Task: estimate the r²SCAN result for ScInAl2N4 (R3m, rhombohedral).
Answer: heat of formation -1.1 eV atom⁻¹